Calculated properties

Within r2SCAN+rVV10, Se-for-W substitution in a freestanding 2H-phase WSe₂ monolayer is found to have an equilibrium charge state at midgap of 0.00 e.